DFT results

We ran a collision-limit estimate on CCSD(T)//PBE0-D3(BJ) with Lindemann falloff on the gas-phase reaction CH3NHCHCH2 → CH2CHNH + CH3 (remark: not checked against measurements) and found that its log10 of an upper bound on the rate constant in s⁻¹ (300 °C, in 100 Pa of N2) is -8.5.